Calculated properties

| Formula | System | Method | Remark | Co 2p3/2 core-level binding energy (CLBE, Fermi-level reference, aligned to one measured peak) [eV] |
|---|---|---|---|---|
| clean Co(0001) surface | surface Co atom (bonded to 9 Co, and to 2 C and Mo of the adsorbate; 0.2 Å above the adsorbate-free surface's top heavy atom) beside intact adsorbed Mo(CO)6, θ = 1.19 nm⁻² | PBEsol ΔSCF on r²SCAN+rVV10 geometries | its lab check passed, but had no case like this; its calibration, in a metal, may not carry over; at best metastable, as a reacted form is lower; about the mean of a spin-split line | 778.26 |
| bare CoSi2(111), ending in a Si-Co-Si trilayer | surface Co atom (bonded to 7 Si; 0.7 Å below the surface's top heavy atom; one of 9 alike) | RPBE ΔSCF on r²SCAN+rVV10 geometries | its lab check passed, but had no case like this; its calibration, in a metal, may not carry over | 778.30 |